When CuBS₂ (I4̄2d) is calculated with r²SCAN, the Fröhlich polaron binding energy E_p (hole) is 17 meV and the binding energy E_b of the Frohlich electron polaron is 12 meV. We ran r²SCAN on 3R-molybdenum disulphide (R3m) and found that its Fröhlich polaron binding energy E_p (hole) is 0.4 meV and its binding energy E_b of the Frohlich electron polaron is 0.4 meV. We ran r²SCAN on B4C (Cm) and found that its Fröhlich polaron binding energy E_p (hole) is 17 meV and its binding energy E_b of the Frohlich electron polaron is 21 meV. We ran r²SCAN on gallium aluminum arsenide (Ga₇AlAs₈) (F4̄3m) and found that its Fröhlich polaron binding energy E_p (hole) is 6 meV and its binding energy E_b of the Frohlich electron polaron is 2 meV. When InSbS3 (Pnma) is calculated with r²SCAN, the Fröhlich polaron binding energy E_p (hole) is 51 meV and the binding energy E_b of the Frohlich electron polaron is 38 meV. When RhPSe (P213) is calculated with r²SCAN, the Fröhlich polaron binding energy E_p (hole) is 4 meV and the binding energy E_b of the Frohlich electron polaron is 5 meV. We ran r²SCAN on Cu₂CdSiTeS₃ (Cm) and found that its Fröhlich polaron binding energy E_p (hole) is 23 meV and its binding energy E_b of the Frohlich electron polaron is 10 meV. When rubidium calcium hydride (Rb₂CaH₄) (I4/mmm) is calculated with r²SCAN, the Fröhlich polaron binding energy E_p (hole) is 434 meV and the binding energy E_b of the Frohlich electron polaron is 279 meV. When Sr₆YAl(BO₃)₆ (R3̄) is calculated with r²SCAN, the Fröhlich polaron binding energy E_p (hole) is 855 meV and the binding energy E_b of the Frohlich electron polaron is 157 meV. When wurtzite-stannite Cu₂HgSiSe₄ is calculated with r²SCAN, the Fröhlich polaron binding energy E_p (hole) is 10 meV and the binding energy E_b of the Frohlich electron polaron is 4 meV. When Cu8GeS6 (Pmn21) is calculated with r²SCAN, the Fröhlich polaron binding energy E_p (hole) is 21 meV and the binding energy E_b of the Frohlich electron polaron is 10 meV. When CuAu-ordered GaAlAs₂ is calculated with r²SCAN, the Fröhlich polaron binding energy E_p (hole) is 9 meV and the binding energy E_b of the Frohlich electron polaron is 5 meV.